[rev-vdW-DF2//r2SCAN+rVV10] clean C54-TiSi2(001), reaction SiMe3(NMe2) → C5H14NSi* + H* (by C-H scission; SiMe3(NMe2) = (dimethylamino)trimethylsilane), in-plane cell area 1.57 nm² (remark: not checked against measurements; other bonds change too; the slab has a lower form): reaction energy (from the separated reactants to the adsorbed products) = -0.42 eV
[optB88-vdW//rev-vdW-DF2] conversion of the ring species cyclo[C(CHCH)CHCHCHCH]* to cyclo[C(CHCH)CCHCHCH]* with release of H* onto Rh(211) (remark: not checked against measurements): reaction energy (each species adsorbed separately) = 0.03 eV
[RPBE//rev-vdW-DF2] elementary step *NO → *N + *O on Ru(10-11) (remark: not checked against measurements): reaction energy (each species adsorbed separately) = -2.16 eV
[rev-vdW-DF2] *CHCCCH → *CHCCC + *H over Mo(321) (remark: not checked against measurements): reaction energy (each species adsorbed separately) = -0.37 eV
[optB88-vdW//rev-vdW-DF2] elementary step HN(CH3)2* → N(CH3)2* + H* at the Al/Ir-terminated (110) surface of IrAl (remark: not checked against measurements): reaction energy (each species adsorbed separately) = 0.11 eV
[r2SCAN+rVV10] amorphous MoO3 surface bearing 4.1 OH groups per square nanometer, a model of the native oxide on Mo metal, reaction O-H* + Ru(EtCp)(NC4H4) → O-Ru(EtCp)* + pyrrole (Ru(EtCp)(NC4H4) = (ethylcyclopentadienyl)(pyrrolyl)ruthenium), in-plane cell area 1.46 nm² (remark: not checked against measurements; one patch of a glass that a learned potential made): reaction energy (from the separated reactants to the separated products) = -0.79 eV
[ωB97M-V//r2SCAN+rVV10] methylated amorphous SiO2 (a model of SiOCH), with 2.8 Si-CH3 and 1.4 OH per nm², reaction O-[C10H23Si]* + Ru(EtCp)2 → O-Ru(EtCp)* + [C10H23Si]EtCp (Ru(EtCp)2 = bis(ethylcyclopentadienyl)ruthenium) at a full inhibitor layer of (dimethylamino)dimethyl(octyl)silane (bound by SiMe2(nOct)(NMe2) + H* → SiC10H23* + C2H7N; 0.7 per nm²), 1.45 nm² cell (remark: not checked against measurements; one patch of a glass that a learned potential made; the slab may have a lower form): reaction energy (from the separated reactants to the adsorbed products) = 3.23 eV, reaction energy (from the separated reactants to the separated products) = 4.01 eV
[optB88-vdW//rev-vdW-DF2] reaction HiPr-amd* → iPr-amd* + H* on Ni/Si-terminated NiSi(111), HiPr-amd: N,N'-diisopropylacetamidine, iPr-amd: N,N'-diisopropylacetamidinate (remark: not checked against measurements): reaction energy (each species adsorbed separately) = -0.44 eV
[RPBE//rev-vdW-DF2] the reaction CH3NH2* → CH3* + NH2* on Si-terminated MnP-type RhSi(011) (axes b < a < c) (remark: not checked against measurements): reaction energy (each species adsorbed separately) = -0.78 eV
[rev-vdW-DF2//r2SCAN+rVV10] amorphous Si2N2O with 1.7 NH2, 3.4 OH and 3.4 NH per nm², reaction O-H* + SiH4 → O-SiH3* + H2, 1.18 nm² cell (remark: not checked against measurements; its edge-sharing tetrahedra may be unusually reactive; one patch of a glass that a learned potential made; the gaseous product is hardly bound there; the slab has a lower form): reaction energy (from the separated reactants to the adsorbed products) = -0.87 eV
[rev-vdW-DF2//r2SCAN+rVV10] Si0.5Ge0.5(100) 2×1 with a single F bonded to each dimer atom, etch step (*Ge)2(*SiF)GeF + F2(g) → (*Ge)2GeF2 + *SiF2 (F2 breaking the Ge-Si dimer bond), 1.22 nm² slab cell (remark: not checked against measurements; one random arrangement of the alloy): reaction energy (from the separated reactants to the product) = -7.28 eV
[r2SCAN+rVV10//rev-vdW-DF2] the reaction Pt(CH2)(CH3)* → Pt(CH3)* + CH2* on Pt(111) (remark: this method puts whole depositions too far uphill): reaction energy (each species adsorbed separately) = 0.35 eV
[rev-vdW-DF2] breakdown of Ti(NH)Cl2 already adsorbed on N/Ti-terminated TiN(100) into TiCl2* and NH* (remark: this method puts whole depositions too far uphill): reaction energy (each species adsorbed separately) = 1.93 eV
[rev-vdW-DF2] the reaction Al(CH3)2Cl* → Al(CH3)2* + Cl* on Al/Co-terminated CoAl(110) (remark: this method puts whole depositions too far uphill): reaction energy (each species adsorbed separately) = -0.20 eV
[rev-vdW-DF2] *SiH(CH3)3 → *Si(CH3)3 + *H over Ir(111) (remark: not checked against measurements): reaction energy (each species adsorbed separately) = -1.47 eV
[HSE06-D3(BJ)//r2SCAN+rVV10] amorphous WO3 with an OH density of 4.1 nm⁻², as a model of native W oxide, reaction Ru(tmm)(CO)3 → Ru(tmm)(CO)2* + CO (Ru(tmm)(CO)3 = tricarbonyl(trimethylenemethane)ruthenium) at a full inhibitor layer of trimethoxy(propyl)silane (bound by Si(nPr)(OMe)3 + H* → SiC5H13O2* + CH4O; 2.0 per nm²), in-plane cell area 1.46 nm² (remark: not checked against measurements; one patch of a glass that a learned potential made): reaction energy (from the separated reactants to the adsorbed products) = 1.39 eV, reaction energy (from the separated reactants to the separated products) = 1.39 eV